Simulation summary

Task: estimate the rev-vdW-DF2 result for inward diffusion of B at the Co/Si-terminated CoSi(100) surface (1.3 B atoms/nm², from its most stable site on the surface to that up to 2.15 Å deep) (remark: not checked against measurements; run without spin, though it may be magnetic).
Answer: effective barrier for the overall process, ZPE not included 0.65 eV, zero-point vibrational energy (ZPVE) correction to the barrier height -0.02 eV and pre-exponential factor at 300 °C 6.9e+12 s⁻¹

Q: What does r²SCAN+rVV10 on rescaled rev-vdW-DF2 geometries give for O in-diffusion at Al/Sc-terminated Al3Sc(111) (4.6 at./nm² of adsorbed O (4 per simulation cell), surface-to-subsurface migration of the weakest-bound atom between its most stable sites, final depth up to 2.15 Å, others as surface spectators) (remark: not checked against measurements)?
A: The effective barrier for the overall process, ZPE not included is 0.85 eV.

Task: estimate the RPBE//r²SCAN+rVV10 result for the etch step *W + *Cl → WCl(g) (the W is an adatom, and takes Cl from the terrace) on W(110) with 0.9 Cl per nm² on its terrace (1.13 nm² cell) (remark: not checked against measurements; a higher saddle may lie on the way; the open-shell product is less sure).
Answer: overall barrier height with desorption, max(Ej − Ei) for state j after state i 6.06 eV

Task: estimate the rev-vdW-DF2//r²SCAN+rVV10 result for the etch step *Ti + *OH + HCl(g) → *Ti-Cl + H2O(g) (HCl turning OH into H2O; once the site has reacted with 1 HCl) on clean (110) facet of rutile-structured TiO2 (cell area 1.15 nm²) (remark: not checked against measurements; a better way to the gas may need less; no saddle was found; sensitive to the slab's thickness).
Answer: overall barrier height with desorption, max(Ej − Ei) for state j after state i 1.65 eV

Q: What does rev-vdW-DF2//r²SCAN+rVV10 give for the etch step *PtCl + *Cl → PtCl2(g) (the Pt is an adatom, and takes Cl from the terrace) on Pt(111) with 5.6 Cl per nm² on its terrace (1.07 nm² cell) (remark: not checked against measurements; its electronic state is in doubt; the open-shell product is less sure; the saddle may be that of another motion)?
A: The overall barrier height with desorption, max(Ej − Ei) for state j after state i is 3.01 eV.

Q: What does ωB97M-V//r²SCAN+rVV10 give for the reaction H(g) + H* → H2(g) (abstraction by a radical) at a surface Si atom on 4H-SiC(0001) covered with H (surface supercell of 0.98 nm²) (remark: r2SCAN+rVV10 missed its lab check on barriers; no saddle was found)?
A: The overall kinetic barrier for reaction and desorption (largest cumulative climb between any state and a later one) is 0.06 eV.

Q: What does RPBE//r²SCAN+rVV10 give for the etch step *Al + *NH2 + HCl(g) → *Al-Cl + NH3(g) (HCl turning NH2 into NH3) on AlN(0001) surface with three quarters of its outermost Al atoms capped by NH2 and the remainder by NH3 (in-plane cell area of 1.00 nm²) (remark: not checked against measurements; a better way to the gas may need less; a higher saddle may lie on the way; a lower path may exist; other bonds change too; the polar slab has an unscreened field; the saddle covers only a later part of the step; the saddle may be that of another motion)?
A: The overall barrier height (greatest energy of any state above any preceding one, desorption steps included) is 1.14 eV.

Task: estimate the rev-vdW-DF2 result for inward hopping of N at the Cu (100) facet (1.7 N atoms per nm², from the lowest-energy adsorption site to the lowest-energy subsurface site at depth ≤ 2.15 Å).
Answer: effective barrier for the overall process, ZPE not included 1.82 eV, zero-point vibrational energy (ZPVE) correction to the barrier height -0.02 eV and pre-exponential factor at 300 °C 6e+12 s⁻¹

Task: estimate the HSE06-D3(BJ)//r²SCAN+rVV10 with a ωB97M-V cluster correction result for the reaction SiH3(g) + Cl* → SiH3Cl(g) (abstraction by a radical) at a surface Si atom that is rebonded to a step on Cl-covered Si(001)-2×1 with rebonded SB steps (4.73 nm² cell) (remark: r2SCAN+rVV10 missed its lab check on barriers; a barrierless path may exist).
Answer: overall kinetic barrier for reaction and desorption (largest cumulative climb between any state and a later one) 0.45 eV

Task: estimate the rev-vdW-DF2 result for penetration of atomic carbon into the silicon-terminated (110) surface of Mo3Si (1.5 C atoms per nm², from the lowest-energy adsorption site to the lowest-energy subsurface site at depth ≤ 2.15 Å) (remark: not checked against measurements).
Answer: effective barrier for the overall process, ZPE not included 0.64 eV, zero-point vibrational energy (ZPVE) correction to the barrier height -0.01 eV and pre-exponential factor at 300 °C 5.7e+12 s⁻¹

Task: estimate the ωB97M-V//r²SCAN+rVV10 result for the etch step *Hf + *OH + HCl(g) + H2O(g) → *Hf-Cl + H2O(g) + H2O(g) (HCl turning OH into H2O, with H2O as the proton's relay) on hydroxylated monoclinic HfO2(-111), with 2.3 terminal OH, 2.3 bridging OH and 2.3 H2O per nm² (1.31 nm² cell) (remark: not checked against measurements; no saddle was found; the barrier from the intact adsorbed state is unknown).
Answer: overall barrier height with desorption, max(Ej − Ei) for state j after state i 1.51 eV

Task: estimate the rev-vdW-DF2//r²SCAN+rVV10 result for the etch step *Ga + *OH + HF(g) → *Ga-F + H2O(g) (HF turning OH into H2O) on hydroxylated β-Ga2O3(010), with 5.8 terminal OH and 5.8 bridging OH per nm² (in-plane cell area of 1.37 nm²) (remark: not checked against measurements; a better way to the gas may need less).
Answer: overall barrier height (greatest energy of any state above any preceding one, desorption steps included) 1.01 eV